Calculated properties

Within HISS, complex of one oxygen vacancy and 2 fluorine atoms near the a-SiO₂/a-InGaZnO₄ interface (3.3 Å into the amorphous InGaZnO4 from interface 1) (remark: one site in one model; shallow levels aren't counted) is found to have a q for E_VBM ≤ E_F ≤ E_CBM in a-InGaZnO₄ of 0.00 e.